{"formula": "CaAlB3O7", "sg": "Cmme", "case": "Zn substituting for Al, 1 in 4", "xc": "r2SCAN", "net spin moment of the cell [μB]": 1, "largest spin moment on one atom [μB]": 0.188}
{"formula": "NiAl2O4", "sg": "I41/amd", "case": "Se substituting for Ni, 1 in 4", "xc": "HSE06", "net spin moment of the cell [μB]": 6, "largest spin moment on one atom [μB]": 1.771}
{"formula": "1T-HfSe2", "sg": "P-3m1", "case": "point defect Ru_Hf, x_Ru = 25%", "xc": "PBEsol+SOC", "remark": "doubtful: the moment doesn't fit the electron count, so bands are partly filled on this k-mesh", "net spin moment of the cell [μB]": 0.676, "largest spin moment on one atom [μB]": 0.421, "largest orbital moment on one atom, in size [μB]": 0.082}
{"formula": "MnSr2AsO6", "sg": "I4/m", "case": "point defect Br_O (site 1 of 2), 1 out of 24", "xc": "WC", "remark": "doubtful: the moment doesn't fit the electron count, so bands are partly filled on this k-mesh", "net spin moment of the cell [μB]": 16.85, "largest spin moment on one atom [μB]": 3.724}
{"formula": "InGa3Al2P6", "sg": "C2", "case": "neutral P interstitial, 36-atom cell", "xc": "PBEsol", "remark": "doubtful: the moment doesn't fit the electron count, so bands are partly filled on this k-mesh", "net spin moment of the cell [μB]": 0.782, "largest spin moment on one atom [μB]": 0.133}
{"formula": "Fe3C", "sg": "R-3c", "case": "point defect B_C, 1 out of 8", "xc": "HSE06", "net spin moment of the cell [μB]": 58.42, "largest spin moment on one atom [μB]": 2.555}
{"formula": "SrCaPI", "sg": "R3m", "case": "Y substituting for Ca, 1 in 7", "xc": "WC", "remark": "doubtful", "net spin moment of the cell [μB]": 0.008, "largest spin moment on one atom [μB]": 0.001}
{"formula": "HfIn2MnO6", "sg": "R3", "case": "neutral point defect V_In (site 2 of 2), supercell size: 40 atoms", "xc": "BLYP", "net spin moment of the cell [μB]": 17, "largest spin moment on one atom [μB]": 4.413}
{"formula": "InGa6P7", "sg": "P1", "case": "neutral P vacancy (site 3 of 4), 28-atom cell", "xc": "r2SCAN+D4", "remark": "doubtful: the moment doesn't fit the electron count, so bands are partly filled on this k-mesh", "net spin moment of the cell [μB]": 0.667, "largest spin moment on one atom [μB]": 0.088}
{"formula": "ordered Cd0.6Zn0.4S0.4Se0.6", "sg": "Cm", "case": "point defect As_Se (next to 1 Cd and 3 Zn), 1 out of 9", "xc": "HLE16", "remark": "doubtful", "net spin moment of the cell [μB]": 1, "largest spin moment on one atom [μB]": 0.301}
{"formula": "AgYCa2Se4", "sg": "P2/m", "case": "point defect As_Se (next to 2 Ag, 3 Ca and 1 Y), 1 out of 16", "xc": "SOGGA11", "remark": "doubtful", "net spin moment of the cell [μB]": 0.479, "largest spin moment on one atom [μB]": 0.075}
{"formula": "ordered Mg0.625Cd0.375S", "sg": "P-4", "case": "point defect Cu_Cd (site 1 of 2), 1 out of 6", "xc": "PBEsol+SOC", "net spin moment of the cell [μB]": 0.998, "largest spin moment on one atom [μB]": 0.370, "largest orbital moment on one atom, in size [μB]": 0.059}
{"formula": "GeSb2Te4", "case": "neutral point defect V_Ge in a sheet, supercell size: 28 atoms", "xc": "r2SCAN", "remark": "doubtful", "net spin moment of the cell [μB]": 0.211, "largest spin moment on one atom [μB]": 0.020}
{"formula": "AlBrI2", "sg": "Cm", "case": "neutral point defect V_I (2-fold site), supercell size: 36 atoms", "xc": "r2SCAN+D3(BJ)", "net spin moment of the cell [μB]": 1, "largest spin moment on one atom [μB]": 0.124}
{"formula": "Sn2Ca6O", "sg": "Fm-3m", "case": "point defect Mn_Sn, 1 out of 8", "xc": "LDA", "remark": "doubtful: the moment doesn't fit the electron count, so bands are partly filled on this k-mesh", "net spin moment of the cell [μB]": 4.407, "largest spin moment on one atom [μB]": 4.609}
{"formula": "Bi2Se3", "sg": "R-3c", "case": "neutral Bi-on-Se antisite, 30-atom cell", "xc": "LDA", "remark": "doubtful", "net spin moment of the cell [μB]": 0.317, "largest spin moment on one atom [μB]": 0.134}
{"formula": "Tl2Po", "sg": "P3", "case": "point defect Sb_Po (site 1 of 3), x_Sb = 11.1%", "xc": "r2SCAN", "remark": "doubtful: the moment doesn't fit the electron count, so bands are partly filled on this k-mesh", "net spin moment of the cell [μB]": 0.749, "largest spin moment on one atom [μB]": 0.107}
{"formula": "ordered In0.5Al0.5Sb", "sg": "P-4m2", "case": "neutral point defect V_In, supercell size: 32 atoms", "xc": "LDA", "remark": "doubtful", "net spin moment of the cell [μB]": 0.003, "largest spin moment on one atom [μB]": 0.000}
{"formula": "TiMg2O4", "sg": "Pbam", "case": "point defect Bi_Ti, 1 out of 4", "xc": "MN15-L", "remark": "doubtful", "net spin moment of the cell [μB]": 0.500, "largest spin moment on one atom [μB]": 0.168}
{"formula": "Al3In4P2As5", "sg": "P1", "case": "neutral point defect V_P (next to 3 Al and 1 In), supercell size: 28 atoms", "xc": "r2SCAN", "remark": "doubtful", "net spin moment of the cell [μB]": 0.333, "largest spin moment on one atom [μB]": 0.042}
{"formula": "ZrBaAs2O8", "sg": "P-3", "case": "point defect Ge_As, 1 out of 6", "xc": "PBEsol", "net spin moment of the cell [μB]": 1, "largest spin moment on one atom [μB]": 0.420}
{"formula": "NbBiBa2O6", "sg": "I4/m", "case": "neutral point defect Nb_Bi, supercell size: 40 atoms", "xc": "optB86b-vdW", "remark": "doubtful: the moment doesn't fit the electron count, so bands are partly filled on this k-mesh", "net spin moment of the cell [μB]": 1.778, "largest spin moment on one atom [μB]": 0.815}
{"formula": "Mg2Cd2SeTe3", "sg": "R3m", "case": "Bi substituting for Te (site 1 of 3), 1 in 12", "xc": "r2SCAN", "remark": "doubtful: the moment doesn't fit the electron count, so bands are partly filled on this k-mesh", "net spin moment of the cell [μB]": 0.778, "largest spin moment on one atom [μB]": 0.232}
{"formula": "CrAgO3F", "sg": "C2/m", "case": "point defect N_O (1-fold site), x_N = 16.7%", "xc": "rVV10", "net spin moment of the cell [μB]": 1, "largest spin moment on one atom [μB]": 0.288}